Computed values

According to LAK on r²SCAN geometries, a Zn atom (with a share of the trapped electrons; neighbours O at 1.85, 1.88 and 1.95 Å; nearest metal In at 2.89 Å; 3.29 Å from the defect) at an O vacancy (charge 0; the missing O was bonded to 2 Ga and 1 Zn; nearest metals In at 2.1 Å, Zn at 2.1 Å, Ga at 2.2 Å, Ga at 2.9 Å and In at 3.2 Å) in InGaZnO₄ in the amorphous state (remark: such values missed their lab check; a learned potential made the glass) has a zinc-67 quadrupolar coupling C_Q of 50.9 MHz and a η_Q of 0.49.